Computed values

formula; case; theory; remark; ⁷¹Ga quadrupole coupling C_Q (eQV_zz/h) [MHz]; asymmetry parameter η of the electric field gradient tensor
a-InGaZnO4 (low density, 4.75 g/cc); "Ga atom (with a share of the trapped electrons; neighbours O at 1.82, 1.88 and 1.90 Å; nearest metal Zn at 2.59 Å; 1.62 Å from the defect) at an O vacancy (charge 0; the missing O was bonded to 2 Ga and 1 Zn; nearest metals Zn at 1.3 Å, Ga at 1.6 Å, Ga at 1.7 Å, Ga at 3.5 Å and In at 3.8 Å)"; r2SCAN; "such values missed their lab check; a learned potential made the glass"; -11.6; 0.50